Formula  System  Method  Remark  Result
vacant O site near the boundary between non-crystalline SiO$_2$ and non-crystalline InGaZnO$_4$ (model 2)  5.4 Å into the amorphous SiO2 from interface 1, total charge 0, reaction: Si-Si + HF → Si-F + H-Si  HISS  one path at one site in one model; not checked against measurements  E$_{IS}$ − E(site⁰) − E(HF, gas) -0.33 eV; energy of the transition state with respect to the neutral site plus free HF 1.92 eV; FS energy referenced to the separated reactants, neutral site and gas-phase HF -1.23 eV
O vacancy near the interface of HfO$_2$/SiO$_2$ on the (001) surface of Si  2.6 Å into the amorphous SiO2 from interface 1, the upper (001) face of Si against SiO2, total charge 0, reaction: among the atoms of Si-Si + HF, a step that breaks F-H and forms Hf-O, O-Hf, Si-H and Si-F  DFT-HSE06  one path at one site in one model; the reactants have a lower arrangement; not checked against measurements  E$_{IS}$ − E(site⁰) − E(HF, gas) 0.47 eV
a regular Ga-O bond near the interface of amorphous Al2O3 on amorphous InGaZnO4  2.3 Å into the amorphous InGaZnO4 from interface 1, total charge 0, reaction: among the atoms of Ga-O + HF, a step that breaks Ga-O and O-H and forms O-H  RPBE  one path at one site in one model; not checked against measurements  E$_{IS}$ − E(site⁰) − E(HF, gas) 0.47 eV; FS energy referenced to the separated reactants, neutral site and gas-phase HF 0.47 eV
a regular Zn-O bond near the interface of amorphous HfO2 on amorphous InGaZn4O7  0.2 Å into the amorphous HfO2 from interface 1, total charge 0, reaction: among the atoms of Zn-O + HF, a step that breaks Zn-O, Zn-O, Hf-O, Hf-F, Hf-O, Hf-O, Hf-F, Hf-O and O-H and forms Ga-O, Hf-O, Hf-O, Hf-O, Hf-F, Hf-F and O-H  DFT-HSE06  one path at one site in one model; not checked against measurements  E$_{IS}$ − E(site⁰) − E(HF, gas) -0.92 eV; FS energy referenced to the separated reactants, neutral site and gas-phase HF -0.54 eV
regular silicon-silicon bond near the interface of SiO$_2$ with (001) silicon (structural model 3)  1.6 Å into the Si from interface 1, total charge 0, reaction: Si-Si + HF → Si-F + H-Si  r²SCAN+rVV10  one path at one site in one model; an end point may not be fully relaxed; not checked against measurements  E$_{IS}$ − E(site⁰) − E(HF, gas) -0.35 eV; energy of the transition state with respect to the neutral site plus free HF 1.43 eV; FS energy referenced to the separated reactants, neutral site and gas-phase HF -0.59 eV